DFT results

Ag2MgP2S6 (C2/c, no. 15) by DFT (r2SCAN) -> single-crystal elastic constant C11 108 GPa, single-crystal elastic constant C12 44.6 GPa, single-crystal elastic constant C13 8.9 GPa, single-crystal elastic constant C22 111 GPa, single-crystal elastic constant C23 8.0 GPa, single-crystal elastic constant C33 24.3 GPa
Cs2Cu3PdF12 (R-3m, no. 166) by DFT (r2SCAN) -> effective DOS N_v (T = 300 K) 3e+20 cm⁻³, VB1–VB2 splitting in the spin channel of the VBM 0.01 eV, separation of the valence-band edges of the two spin channels 0.03 eV